{"formula": "Pb6As2PI3", "sg": "#12", "xc": "r2SCAN+rVV10", "centre of gravity of the occupied As 4p states with respect to the Fermi energy [eV]": -2.79, "phosphorus 3p occupation number per atom": 3.8, "centre of gravity of the occupied P 3p states with respect to the Fermi energy [eV]": -2.96, "iodine 5p occupation number per atom": 5.2, "centre of gravity of the occupied I 5p states with respect to the Fermi energy [eV]": -3.47}
{"formula": "SmErS2Br2", "sg": "Pmm2", "xc": "r2SCAN+rVV10", "effective mass of electrons [m₀]": 0.89}
{"formula": "ZrYAs2", "sg": "#166", "xc": "r2SCAN", "free-carrier plasma frequency [eV]": 4.61, "√⟨v_F²⟩ [×10⁵ m/s]": 6.35, "ρλ [×10⁻¹⁶ Ω m²]": 15.7, "lowest free-carrier plasma energy [eV]": 4.45, "ħω_p (max) [eV]": 4.69, "electrical resistivity times electron mean free path (ρ·λ) for transport along the best axis [×10⁻¹⁶ Ω m²]": 15.2}
{"formula": "Au2KRb3H6", "sg": "#164", "xc": "r2SCAN", "splitting of the top two valence bands [eV]": 0.00}
{"formula": "Sn2MnCsCl8", "sg": "#2", "xc": "HSE06", "calculated VBM–CBM gap [eV]": 1.8}
{"formula": "Ni9Cr2Sb", "sg": "#123", "xc": "r2SCAN", "reflectance (λ = 450 nm) [%]": 59, "reflectance (λ = 550 nm) [%]": 64, "reflectance (λ = 633 nm) [%]": 65, "reflectance (λ = 650 nm) [%]": 66}
{"formula": "Sn2Au2Sb", "sg": "#9", "xc": "r2SCAN+rVV10", "calculated band gap with SOC [eV]": 0.00}
{"formula": "ScKCs2At6", "sg": "#225", "xc": "r2SCAN+rVV10", "E_form [eV atom⁻¹]": -1.4}
{"formula": "SnCo2Y5", "sg": "#140", "xc": "r2SCAN", "zz component of the Co electric-field-gradient tensor in its principal axis system [×10²¹ V/m²]": 1.69, "Co quadrupolar asymmetry parameter η_Q": 0.57, "Co NQCC (absolute value) [MHz]": 17.2, "maximum cobalt nuclear quadrupole resonance (NQR) frequency [MHz]": 3.56, "zz component of the Sn electric-field-gradient tensor in its principal axis system [×10²¹ V/m²]": 2.38, "Sn quadrupolar asymmetry parameter η_Q": 0.45}
{"formula": "C4H8CdO6", "sg": "#14", "xc": "HSE06", "calculated VBM–CBM gap [eV]": 6.3}
{"formula": "chalcopyrite AlCuS2", "sg": "#122", "xc": "r2SCAN", "B_0 [GPa]": 88, "experiment": "bulk modulus 94 GPa (chalcopyrite)"}
{"formula": "Ga4ZnIr3Y2", "sg": "#115", "xc": "r2SCAN", "spectral extent of optical hyperbolicity [eV]": 0.00, "mean imaginary part of the interband dielectric function from 800 to 2500 nm": 42}